## ZnAg2SiTeSe3 (Cm, No. 8)
r²SCAN+rVV10 results
G: 16 GPa
Young's modulus (Y): 44 GPa

## IrSc3O (Cmcm, No. 63), (130) surface
DFT-r2SCAN results
E_surf: 1.28 J m⁻²

## Al2Sr2O5 (Ima2, No. 46), N substitutional on O
the study of a defect (r²SCAN+rVV10, against HSE06's band edges) results
E_form (mid-gap Fermi level, growth conditions favoring the defect): 1.66 eV

## ScTaO4 (C2/c)
DFT-HSE06 results
calculated bandgap energy: 5.42 eV